## Zr₃NbN₄ (space group Cmmm, no. 65), neutral interstitial O, supercell size: 32 atoms
r2SCAN+rVV10 results
electronic density of states near the Fermi level (within about 0.4 eV): 0.322 states/eV per atom

## InGa3Te4 (space group P3m1), Zn substituting for In, 1 in 4
PBE+D3(BJ) results
electronic density of states near the Fermi level (within about 0.4 eV): 0.111 states/eV per atom

## NbWSSe₃ (space group P3m1, no. 156), neutral S self-interstitial, supercell size: 24 atoms
PBE+D3(BJ) results
electronic density of states near the Fermi level (within about 0.4 eV): 0.297 states/eV per atom

## Ti3NiSi4 (space group Pm)
r2SCAN results
electronic density of states near the Fermi level (within about 0.4 eV): 0.519 states/eV per atom

## Li4CaMgSi2 (space group R3m), neutral Mg vacancy, 32-atom cell
PBE+D3(BJ) results
electronic density of states near the Fermi level (within about 0.4 eV): 0.267 states/eV per atom

## CoNiSi₄ (space group P4/mmm, no. 123), neutral Ni vacancy defect, supercell size: 24 atoms
LDA results
electronic density of states near the Fermi level (within about 0.4 eV): 0.245 states/eV per atom

## Zr₃TiN₄ (space group Pmmm, no. 47)
LDA results
electronic density of states near the Fermi level (within about 0.4 eV): 0.361 states/eV per atom

## AgAuCu₂Al₈ (space group C222, no. 21)
PBEsol results
electronic density of states near the Fermi level (within about 0.4 eV): 0.335 states/eV per atom

## PdNiSi₄ (space group R3̄m, no. 166), neutral Ni antisite on the Si site (10-fold site), supercell size: 24 atoms
PBE results
electronic density of states near the Fermi level (within about 0.4 eV): 0.303 states/eV per atom

## ZrMoTe₄ (space group P2₁/m, no. 11), neutral Zr vacancy defect, supercell size: 24 atoms
r2SCAN+rVV10 results
electronic density of states near the Fermi level (within about 0.4 eV): 0.471 states/eV per atom

## Na₃AgIn₂ (space group Fd3̄m, no. 227), Ag-site Au, 1 out of 4
r2SCAN+D4 results
electronic density of states near the Fermi level (within about 0.4 eV): 0.330 states/eV per atom

## Si4Sn3Ge (space group Pm-3m)
r2SCAN results
electronic density of states near the Fermi level (within about 0.4 eV): 0.576 states/eV per atom
maximum zone-centre vibrational frequency of the computational cell: 256.1 1/cm